Calculations on the elementary step HCOOH* → HCO* + OH* on the Ru(0001) surface precovered by cyclohexa-1,3-diene (1.9 per nm²) (1.59 nm² cell, chd: 1,3-cyclohexadiene) with harmonic transition-state theory on optB88-vdW//rev-vdW-DF2 (remark: the same calculation in rev-vdW-DF2 missed its lab check on clean surfaces' barriers; any barrier to entering the layer is left out) yield a log10 of the reaction probability per collision from the gas (300 °C, if the layer doesn't block it) of 0.0.
Calculations on (CH3)3CNH2* → CH3C(CH2)(CH3)NH2* + H* on Mo(110) already carrying 10.7 × 10¹⁴ F adatoms/cm² (simulation cell of 1.12 nm² in the surface plane) with harmonic transition-state theory on optB88-vdW//rev-vdW-DF2 (remark: the same calculation in rev-vdW-DF2 missed its lab check on clean surfaces' barriers; the layer has a lower arrangement that the search missed; the layer rearranges into a higher form than its reference, and a lower one may exist; any barrier to entering the layer is left out; may be too fast, as any rise to the separated fragments isn't counted) yield a log10 of the reaction probability per collision from the gas (300 °C, if the layer doesn't block it) of -0.1.